Simulation summary

Calculations on Ge5Si3 (Cm) (-1% biaxial strain in the (010) plane) with B3LYP+SOC yield a calculated minimum direct band gap of 1.406 eV, a ΔE vs. the undeformed cell of 2.518 meV atom⁻¹ and a mean in-plane stress (negative in compression) of -1.823 GPa. Calculations on CaMgO2 (Pmmn) (+1.6% biaxial strain in the (001) plane) with AM05 yield a calculated minimum direct band gap of 3.933 eV. Calculations on tetragonal AlGaSe$_{5}$ (#82) with GGA-PBEsol yield a calculated minimum direct band gap of 1.729 eV. With SOGGA11-X, we obtain for tetragonal AgTl$_{3}$P$_{2}$Se$_{2}$ (#115) (in the unit cell of AgIn$_{3}$P$_{2}$Se$_{2}$) (remark: doubtful: the run may have ended in a false, metastable or unconverged electronic or spin state) a calculated minimum direct band gap of 0.750 eV.